Calculated properties

With PBEsol+DMFT, we obtain for AlCu2Nb (space group Fm-3m) a largest lasting moment of a d shell in the paramagnet of 0.257 μB, a largest instantaneous moment of a d shell of 1.786 μB and a mass enhancement of the quasiparticles of 1.161.

Calculations on AgAlSTe (space group I212121) with r²SCAN yield a hole mass (harmonic mean over directions) of 0.510 m_e.

With BLYP+D3, we obtain for C10H12O8 (space group P-1) (at 1.5 GPa) (remark: doubtful) a hole mass (harmonic mean over directions) of 4.956 m_e.

With r²SCAN0, we obtain for NaKCsAs (space group P-3m1) (on the lattice of CsKNaP) a calculated band gap of 1.81 eV.

With HSE06, we obtain for La4VP2Se (space group P2/m) (remark: not the ground state; without LO-TO splitting) a highest zone-center phonon of 262 cm-1.

Calculations on CdNa4As2 (space group R-3m) with PBEsol yield a volume of 28.0 Å³/atom.

Calculations on Li4AuCu3 (space group Pmm2) with PBEsol yield a volume of 13.8 Å³/atom.

With PBEsol+DMFT, we obtain for NbTe4 (niobium tetratelluride) (space group P4/mcc) (-0.75% biaxial strain in the (100) plane) a largest lasting moment of a d shell in the paramagnet of 0.044 μB, a largest instantaneous moment of a d shell of 1.740 μB and a mass enhancement of the quasiparticles of 1.056.